Simulation summary

SrY₂Sc₂Si₂S [No. 123] by r2SCAN => volume 24.2 Å³ per atom
Cs₂S₆O₁₉ [No. 15], spin-paired calculation by r²SCAN+rVV10 => volume 16.4 Å³ per atom